tetragonal TiPd7 (#139) | PET-OMAD-S (machine-learned potential) (remark: without LO-TO splitting) | maximum zone-center phonon frequency (no LO-TO splitting): 235 1/cm
BaCaSn2Te4 (P2/m) | DFT-PBEsol (remark: without LO-TO splitting) | maximum zone-center phonon frequency (no LO-TO splitting): 157 1/cm
monoclinic Mg3Zn3S2Te3Se (#8), -2% uniaxial strain along [010] | DFT-PBEsol (remark: without LO-TO splitting) | maximum zone-center phonon frequency (no LO-TO splitting): 333 1/cm
tetragonal Au2In (#139) | DFT-r2SCAN (remark: without LO-TO splitting) | maximum zone-center phonon frequency (no LO-TO splitting): 149 1/cm